Simulation summary

Compound  Symmetry  System  Method  Result
InZn₂  I4/mmm, No. 139  -  AM05  volume 17.4 Å3/atom
Na₂Mg₂SbAs  P4/nmm, No. 129  superlattice with a 2 + 2 repeat  DFT-LDA  hole effective mass mh* harmonically averaged over directions 0.448 m_0